{"compound": "WOBr3", "space_group": "C2/m", "system": "-2% uniaxial strain along [100]", "method": "r2SCAN+rVV10", "remark": "without LO-TO splitting", "maximum zone-center phonon frequency (no LO-TO splitting) [cm⁻¹]": 522}
{"compound": "monoclinic ordered Ga0.5Al0.5P0.75Sb0.25", "space_group": "C2", "method": "PET-OMAD-S (machine-learned potential)", "remark": "without LO-TO splitting", "maximum zone-center phonon frequency (no LO-TO splitting) [cm⁻¹]": 426}
{"compound": "rhombohedral Y2LuAlO6", "space_group": "R-3", "method": "GGA-PBEsol", "remark": "without LO-TO splitting", "maximum zone-center phonon frequency (no LO-TO splitting) [cm⁻¹]": 680}
{"compound": "rhombohedral Sr2BiCl", "space_group": "R-3m", "method": "PET-OMat-S (machine-learned potential)", "remark": "without LO-TO splitting", "maximum zone-center phonon frequency (no LO-TO splitting) [cm⁻¹]": 124}
{"compound": "rhombohedral CsRb2LaI6", "space_group": "R3", "method": "PET-MAD-S 1.6+D3(BJ) (machine-learned potential)", "remark": "without LO-TO splitting", "maximum zone-center phonon frequency (no LO-TO splitting) [cm⁻¹]": 128}
{"compound": "rock-salt SnTe", "space_group": "Fm-3m", "system": "+3% [110] uniaxial strain", "method": "GGA-PBEsol", "remark": "doubtful: the k-mesh, or the interpolation on it, may be too coarse; without LO-TO splitting", "maximum zone-center phonon frequency (no LO-TO splitting) [cm⁻¹]": 39, "experiment": "unstrained SnTe (rock salt, Fm-3m): zone-centre TO phonon 3.2 meV (4 K)"}
{"compound": "orthorhombic RhNiAl2", "space_group": "Pmma", "method": "GGA-PBEsol", "remark": "without LO-TO splitting", "maximum zone-center phonon frequency (no LO-TO splitting) [cm⁻¹]": 360}
{"compound": "Nb8In", "space_group": "Fmmm", "method": "SevenNet-l3i5 (machine-learned potential)", "remark": "without LO-TO splitting", "maximum zone-center phonon frequency (no LO-TO splitting) [cm⁻¹]": 185}
{"compound": "orthorhombic ordered In1.5Al0.5P", "space_group": "Ibam", "method": "r²SCAN", "remark": "without LO-TO splitting", "maximum zone-center phonon frequency (no LO-TO splitting) [cm⁻¹]": 422}
{"compound": "trigonal Ca2PH", "space_group": "P-3m1", "method": "GGA-PBEsol", "remark": "without LO-TO splitting", "maximum zone-center phonon frequency (no LO-TO splitting) [cm⁻¹]": 535}
{"compound": "MgY3N", "space_group": "Pm-3m", "method": "PET-OMAD-S (machine-learned potential)", "remark": "without LO-TO splitting", "maximum zone-center phonon frequency (no LO-TO splitting) [cm⁻¹]": 353}
{"compound": "monoclinic Fe5Ru", "space_group": "C2/m", "method": "r²SCAN", "remark": "without LO-TO splitting", "maximum zone-center phonon frequency (no LO-TO splitting) [cm⁻¹]": 306}